Simulation summary

At the r2SCAN+rVV10 level, initially bare RuAl(110), after adsorbing 1.0 O per nm² (1.00 nm² cell) (remark: from a provisional projection; r2SCAN+rVV10's magnetism here may be an artefact) shows a pre-modification mean ICOHP of the back bonds to Ru that survive, at surface Al that becomes bonded to 1 added O of -1.89 eV and a mean ICOHP of the intact Al–Ru back bonds after modification, for surface Al bonded to 1 added O of -1.56 eV.

At the r2SCAN+rVV10 level, initially unpassivated ruthenium (0001) surface with hydrogen adsorbed to an areal density of 1.3 atoms/nm² (surface unit cell of 0.76 nm²) (remark: from a provisional projection) shows a mean ICOHP of the intact Ru–Ru back bonds before modification, for surface Ru bonded to 1 H of the added atoms of -1.57 eV and an avg. ICOHP (Ru–Ru back bonds, intact), after modification, surface Ru bound to 1 added H of -1.49 eV.